DFT results

r2SCAN+rVV10 predicts that the (111) facet of SrCa3Al2Ge2O12 in Pm, No. 6 has a surface energy of 1.32 J/m2.
r²SCAN gives the (011) surface of RbWSbO6 in Ima2 (remark: may be polar) a surface energy of 0.96 J/m2.
r²SCAN gives the (001) facet of MgGa2SiP4 in I-42m, No. 121 a surface energy of 1.10 J/m2.
r²SCAN gives the (10-10) surface of BaAs2O6 in P63/mcm a surface energy of 0.70 J/m2.
r2SCAN+rVV10 gives the (110) facet of AgCuGa2Te2Se2 in C2, No. 5 a surface energy of 0.44 J/m2.
r²SCAN gives the (0001) facet of SrIn2As2 in P6_3/mmc, No. 194 a surface energy of 0.86 J/m2.
r2SCAN+rVV10 gives the (101) surface of NaLiMo2O2Br2F8 in P-1 a surface energy of 0.22 J/m2.
r²SCAN predicts that the (110) facet of Nb6InSb in Pm-3, No. 200 has a surface energy of 2.06 J/m2.
r2SCAN+rVV10 predicts that the (201) facet of K2ZnV2O7 in P-42_1m, No. 113 has a surface energy of 0.61 J/m2.
r²SCAN predicts that the (101) facet of Cs4GaAlSb2Te2 in C2, No. 5 has a surface energy of 0.15 J/m2.
r²SCAN predicts that the (110) surface of TlPb2InSe4 in Cmmm has a surface energy of 0.26 J/m2.
r2SCAN+rVV10 gives the (110) facet of Sb2TeSe2 in Pnma, No. 62 a surface energy of 0.29 J/m2.